Calculated properties

reaction of HF with Si(OSiH₃)F₂–OSiH₃ (model compound for SiO₂) that cleaves the Si–O linkage in aqueous solution, 2 added explicit waters, c(etchant) = 1 mol/L, along the associative path | DLPNO-CCSD(T)/CBS//B3LYP-D4 plus ωB97M-V/SMD solvation (remark: this method missed its lab check) | Gibbs energy of the reactant complex relative to the separated reactants (25 °C) 30.4 kJ/mol | Gibbs energy of the first transition state relative to the separated reactants (Si-F forms and H transfer, 25 °C) 54.8 kJ/mol | Gibbs energy of the first intermediate relative to the separated reactants (adduct, 25 °C) 48.6 kJ/mol | Gibbs energy of the second intermediate relative to the separated reactants (adduct, 25 °C) 41.4 kJ/mol | Gibbs energy of the product complex relative to the separated reactants (25 °C) 54.9 kJ/mol
amorphous In-Zn oxide (In:Zn = 1:1), In atom (bonded to 5 O; to 6 O without the defect; 2.29 Å from the defect) at an O vacancy holding two H (charge +2; as one H on metal and a hydroxyl; the missing O was bonded to 2 In and 1 Zn; nearest metals Zn at 1.9 Å, In at 2.0 Å, In at 2.3 Å, In at 3.2 Å and In at 3.4 Å) | r²SCAN (remark: not checked against measurements; a learned potential made the glass; without the cell's charged background, about 0.2 eV higher per unit of positive charge; with the core hole its sign may differ) | initial-state In 1s binding-energy shift (relative to its element's mean in the defect-free film) 0.48 eV | initial-state In 1s binding-energy shift (relative to the same atom without the defect) 0.46 eV
one Li atom on free-standing monolayer 1T-PtS2 with two S vacancies, one in each face and as close as they can be, where it lands | r²SCAN+rVV10 | Bader charge of Li 0.91 e | Hirshfeld moment of Li 0.00 μB | net spin moment 1 μB | shortest Li-S distance 2.55 Å | shortest Li-Pt distance 2.68 Å
the gas-phase reaction Si(NHEt)(OMe)3 → SiH(OMe)3 + HN=CHMe | ωB97M-V//PBE0-D3(BJ) (remark: not checked against measurements) | activation enthalpy at 298 K (one step) 314.4 kJ/mol | Gibbs energy of activation at 298 K and 1 bar (one step) 319 kJ/mol | Gibbs energy of activation at 500 K and 1 bar (one step) 321 kJ/mol | Gibbs energy of activation at 700 K and 1 bar (one step) 322 kJ/mol
gas-phase dissociative electron attachment e⁻ + SnMe3(dmae) → SnMe3 + dmae⁻, dmae: 2-dimethylaminoethoxo | PBE0-D3(BJ)//ωB97X-D3(BJ) (remark: not checked against measurements) | thermochemical threshold energy at 0 K 1.77 eV
reaction Al(EtCp)Cl* → AlCl* + (EtCp)* on Al/Ni-terminated NiAl(110) | harmonic transition-state theory on optB88-vdW//rev-vdW-DF2 (remark: the same calculation in rev-vdW-DF2 missed its lab check on barriers; the saddle has no imaginary mode on a rigid slab) | log10 of the forward rate constant in s⁻¹ (200 °C) 6.8 | log10 of the forward rate constant in s⁻¹ (300 °C) 7.7 | log10 of the forward rate constant in s⁻¹ (400 °C) 8.4 | log10 of the backward rate constant in s⁻¹ (300 °C, per site at unit coverages) 11.9
Ni on pristine free-standing 1L h-BN (single atom), adsorption site, 72-atom periodic sheet | HSE06+rVV10 on r²SCAN+rVV10 geometries | highest filled level relative to the vacuum (on the atom's side) -4.41 eV | lowest empty level relative to the vacuum (on the atom's side) -2.23 eV
IGZO (R3m), arsenic at an interstitial site (Asᵢ) | r²SCAN | distance from the As atom to its nearest neighbour, O (charge +3) 1.82 Å | distance from the As atom to its nearest neighbour, O (charge +1) 1.88 Å
reaction Ru(cod)(CO)2* → Ru(CO)2* + cod* on Ru(0001), cod: 1,5-cyclooctadiene | optB88-vdW//rev-vdW-DF2 (remark: this method puts whole depositions too far uphill) | reaction energy (each species adsorbed separately) 0.28 eV
freestanding (100)-oriented rutile SnO₂ (P42/mnm) film 6 cation layers thick, 2×1 slab, 2 NH replacing as many O per surface per 30 Å² cell | r²SCAN+rVV10 (remark: not checked against measurements; sensitive to the arrangement of H) | magnitude of the difference between its faces' vacuum levels 1.05 eV | change in ionisation energy from the bare film (from the bulk band edge, mean of both faces) -1.67 eV
overlayer of I atoms on the mixed Mo/Si termination of tetragonal MoSi₂(110), supercell area of 1.25 nm² | rev-vdW-DF2 | work function (5.6 per nm²) 5.55 eV | mean Bader charge per adsorbate (5.6 per nm²) -0.30 e | work function (6.4 per nm²) 5.14 eV | mean Bader charge per adsorbate (6.4 per nm²) -0.30 e | work function (7.2 per nm²) 5.05 eV | mean Bader charge per adsorbate (7.2 per nm²) -0.29 e
Si(111) with a single hydrogen atom chemisorbed on each first-layer silicon atom, etch step (*Si)3Si• + NF3(g) → (*Si)3SiF + NF2(g) (the dangling bond taking F from NF3), cell area 1.15 nm² | HSE06-D3(BJ)//r²SCAN+rVV10 with a ωB97M-V cluster correction (remark: r2SCAN+rVV10 missed its lab check on barriers; semilocal DFT tends to lower or remove radicals' barriers) | activation barrier (from the adsorbed state) 0.36 eV | transition-state energy (relative to the separated reactants) 0.24 eV | reverse barrier (from the adsorbed products) 3.67 eV | overall barrier (largest rise from any state to a later one, desorption included) 0.36 eV
MoP (P-6m2), free-standing 0.65 nm thick (11-20) film, 4 atomic layers, 300 K, current along [0001] | RPBE on rescaled r²SCAN geometries (remark: not checked against measurements) | ballistic conductance per width 5.47 G₀/nm | ballistic conductance per cross-sectional area 0.651 ×10¹⁵ S/m² | ratio to the bulk's ballistic conductance per area 0.884 | ratio to the bulk's conductivity (at the same constant relaxation time) 0.433
wurtzite Al₀.₇₅Sc₀.₂₅N containing 8.33 at.% lanthanum relative to total cations, (0001) film, +2% epitaxial strain, one Al₃₂Sc₁₂La₄N₄₈ SQS supercell | r²SCAN (remark: not checked against measurements) | lattice constant a 3.362 Å | lattice constant c 5.000 Å
gas-phase reaction NbF5 + SiH4 → NbHF4 + SiH3F | transition-state theory on PBE0-D3(BJ) (remark: not checked against measurements) | log10 of the rate per molecule in s⁻¹ under 100 Pa of the co-reactant (200 °C) -5.2 | log10 of the rate per molecule in s⁻¹ under 100 Pa of the co-reactant (300 °C) -3.7 | log10 of the rate per molecule in s⁻¹ under 100 Pa of the co-reactant (400 °C) -2.7
bare Mo(110), ordered monolayer of the alkyne C20H38 (R-C≡CH → RCC* + ½ H2, R = octadecyl), 4.77 molecules per nm², 1 per cell | rev-vdW-DF2 (remark: this kind of calculation missed its lab check; such tilts were far too large) | tilt of the tails from the surface normal 33 degrees